First-principles data

Formula  Case  Method  Remark  Passivation reaction energy (negative if exothermic) exchanging atoms with O2 molecules and H2 molecules (Fermi level at mid-gap of 4H-SiC) [eV]  Passivation reaction energy (negative if exothermic) from H2O, releasing 1/2 H2, Fermi level at mid-gap of 4H-SiC [eV]
C dangling bond (backed by three Si) with added OH near the interface of Al2O3 on 4H-SiC(0001)  interface 2 (Al2O3 on the carbon face, (000-1), of 4H-SiC), 1.0 Å into the 4H-SiC  DFT-HSE06  one site in one model; the site was built around H, so may be tight; a lower structure may be missing; includes a wider rearrangement of the stack; involves a charge that breaks a bond of the interface's own; its depth differs with its charge; not checked against measurements  -4.02  -1.40